Calculated properties

formula	symmetry	theory	result
CdAl3Sb5	P2221	r2SCAN+rVV10	atomic volume 32 Å^3/atom
Y6CN2	C2/m	r2SCAN+rVV10	ΔEf -1.0 eV/atom